compound; symmetry; case; functional; remark; result
ScAu5; C2/m; -; PET-MAD-S 1.6 (machine-learned potential); -; K_0 112 GPa
Al5 Mn2 V1; I4/mmm; (100) surface plane, 9.5-Å-thick slab; BEEF-vdW; -; "density of states within about 0.2 eV of the Fermi energy 0.437 states/eV per atom; spin polarization near E_F -21.08 %; highest spin moment of any atom 3.020 Bohr magnetons"
Pd2InGa; P63/mmc; -; HSE; -; density of states within about 0.4 eV of the Fermi energy 0.249 states/eV per atom
Pt5 Sn1; C2/m; point defect B_i^{0}, 36-atom supercell, Pt-rich conditions; HSE; doubtful: it includes the strain energy of another functional's geometry; formation energy -0.7 eV